First-principles data

Crystal, Symmetry, System, Functional, Remark, Result
Ag6ZnTl, P4/mmm, -, GGA-PBEsol, "doubtful: the k-mesh, or the interpolation on it, may be too coarse", DOS within ~0.2 eV of EF 0.296 states/eV per atom
Mg3Na2P2S, P4/mmm, "-2.4% biaxial strain in the (001) plane, other dimensions held", GGA-PBEsol, -, DOS within ~0.2 eV of EF 0.186 states/eV per atom; strain energy 10.24 meV per atom; average in-plane stress (tensile positive) -3.664 GPa
FeCoB2, I-4m2, -, GGA-PBE, -, DOS within ~0.2 eV of EF 0.493 states/eV per atom; spin polarization P close to the Fermi level -50.09 %; maximum site-projected spin moment 1.647 Bohr magnetons
intermetallic MgAuGa, "P6̄2m, No. 189", -2% biaxial strain in the (11-20) plane, r²SCAN, -, DOS within ~0.2 eV of EF 0.272 states/eV per atom; strain energy 6.016 meV per atom; average in-plane stress (tensile positive) -2.624 GPa
Fe₂CoNiB₄ (iron cobalt nickel boride), "Pm, No. 6", -, LDA, -, DOS within ~0.2 eV of EF 0.563 states/eV per atom; spin polarization P close to the Fermi level -51.87 %; maximum site-projected spin moment 0.519 Bohr magnetons
ordered CuS₀.₈Te₀.₂, "Cm, No. 8", -, PBE+D3(BJ), -, DOS within ~0.2 eV of EF 0.751 states/eV per atom
LaYCo₄P₄ (lanthanum yttrium cobalt phosphide), "C2/m, No. 12", spins ferromagnetic, r²SCAN+rVV10, -, DOS within ~0.2 eV of EF 0.344 states/eV per atom; spin polarization P close to the Fermi level 6.06 %; maximum site-projected spin moment 0.918 Bohr magnetons
PbSrTa2O6, P4/mmm, "+1.5% biaxial strain in the (110) plane, other dimensions held", GGA-PBEsol, -, DOS within ~0.2 eV of EF 0.375 states/eV per atom; strain energy 7.809 meV per atom; average in-plane stress (tensile positive) 6.113 GPa
TaVS₅ (tantalum vanadium sulfide), "I4mm, No. 107", -, r²SCAN, -, DOS within ~0.2 eV of EF 0.553 states/eV per atom
Nb₃N₂ (niobium nitride), "R3̄m, No. 166", -, r²SCAN+rVV10, -, DOS within ~0.2 eV of EF 0.428 states/eV per atom
NiCuSi₄ (nickel copper silicide), "P4/mmm, No. 123", at 6 GPa, GGA-PBE, doubtful, DOS within ~0.2 eV of EF 0.343 states/eV per atom
SnC (tin carbide), "R3̄m, No. 166", -, GGA-PBEsol, -, DOS within ~0.2 eV of EF 0.145 states/eV per atom